DFT results

Task: estimate the GGA-PBEsol result for triclinic AlInCu2S2Se2 (P1) (at 1.5 gigapascals).
Answer: me* 0.11 m_e

Q: What does MACE-MPA-0 (machine-learned potential) give for triclinic HgCdMg4S6 (P1)?
A: The E_form is -1.08 eV per atom.

Q: What does r2SCAN+D3(BJ) give for monoclinic C8H20AuF6N4P (C2/m) (at 4 gigapascals) (remark: doubtful)?
A: The directionally averaged hole effective mass (harmonic mean) is 2.505 m_e.

Q: What does r²SCAN give for SnGe4S3Te2 (R3m)?
A: The directionally averaged hole effective mass (harmonic mean) is 0.368 m_e.

Task: estimate the HSE06+D3(BJ) result for rhombohedral InY3Te6 (R3m) (with the lattice vectors of Bi3InTe6).
Answer: calculated VBM–CBM gap 0.81 eV

Task: estimate the rev-vdW-DF2 result for monoclinic Sn3MoS6Se2 (Pm).
Answer: ρ 4.831 g/cm³, mean nearest-neighbor separation 2.524 Å, lattice constant a 6.537 Å, b-axis lattice constant 3.626 Å, lattice parameter c 11.63 Å and conventional unit cell angle β 90.70 deg

Task: estimate the PET-OMat-S (machine-learned potential) result for Ru3Te2 (R32).
Answer: V/N 19.9 A^3/atom

Q: What does GGA-PBEsol give for rhombohedral ordered Ge1.5Si1.5N4 (R3) (-1.5% (0001) biaxial strain)?
A: The calculated VBM–CBM gap is 3.20 eV.